Compound	Space group	Functional	Mean atomic volume [A^3/atom]
trigonal Li9AgCd2	P-3m1, trigonal	r2SCAN+rVV10	17.6
monoclinic BaMn(AsO4)2	C2/m, monoclinic	r2SCAN+U	14.0
rhombohedral FePt7N16	R-3, rhombohedral	r2SCAN	9.2
triclinic Sc7CrW12O48	P1, triclinic	r2SCAN	18.1
La3InO6	Cmc21	r2SCANh	16.4
trigonal TmAgTe2	P3m1, trigonal	r2SCAN+rVV10	30.7
eta carbide (Fe2C)	-	r2SCAN	9.5
cubic PdIn2	Fm-3m, cubic	r2SCAN	21.8